{"compound": "rhombohedral NaAs4O6Br", "space_group": "R3m", "method": "vdW-DF3-opt2", "ΔE_f [eV/atom]": -1.34}
{"compound": "rhombohedral TlCaF3", "space_group": "R3c", "method": "r2SCAN meta-GGA", "ΔE_f [eV/atom]": -3.27}
{"compound": "full-Heusler MgPd2Sb", "method": "r2SCAN meta-GGA", "ΔE_f [eV/atom]": -0.59}
{"compound": "orthorhombic Mg3PdPt4", "space_group": "Pbam", "method": "r2SCAN meta-GGA", "ΔE_f [eV/atom]": -0.72}
{"compound": "tetragonal BaIr2Sn2", "space_group": "I4/mmm", "method": "r2SCAN meta-GGA", "ΔE_f [eV/atom]": -0.47}
{"compound": "rhombohedral Ba2Pt", "space_group": "R-3m", "method": "r2SCAN+rVV10", "ΔE_f [eV/atom]": -0.67}
{"compound": "beta-PtO2", "method": "r2SCAN meta-GGA", "ΔE_f [eV/atom]": -0.63, "lab value": "PtO2 (phase not stated): formation enthalpy = -134 kJ/mol (298 K)"}
{"compound": "Y2Rh5B2Sb", "space_group": "P4/mbm", "method": "DFT (PBEsol)", "ΔE_f [eV/atom]": -0.82}
{"compound": "orthorhombic LiMnO4", "space_group": "Cmcm", "method": "r2SCAN+rVV10", "ΔE_f [eV/atom]": -1.53}
{"compound": "orthorhombic WNiP", "space_group": "Pnma", "method": "r2SCAN meta-GGA", "ΔE_f [eV/atom]": -0.31}
{"compound": "tetragonal BaCu2S2", "space_group": "P4_2/m", "method": "r2SCAN meta-GGA", "ΔE_f [eV/atom]": -1.08}
{"compound": "monoclinic Cu2SiSe3", "space_group": "Cc", "method": "r2SCAN+rVV10", "ΔE_f [eV/atom]": -0.33}
{"compound": "rhombohedral LiLa2Th2Te5", "space_group": "R-3m", "method": "r2SCAN+rVV10", "ΔE_f [eV/atom]": -1.47}
{"compound": "orthorhombic Al2O2Te", "space_group": "Cmmm", "method": "r2SCAN meta-GGA", "ΔE_f [eV/atom]": -1.88}
{"compound": "tetragonal UAsSe", "space_group": "P4/nmm", "method": "r2SCAN meta-GGA", "ΔE_f [eV/atom]": -1.34}
{"compound": "orthorhombic Tb2Ni2In", "space_group": "Cmmm", "method": "r2SCAN meta-GGA", "ΔE_f [eV/atom]": -0.56}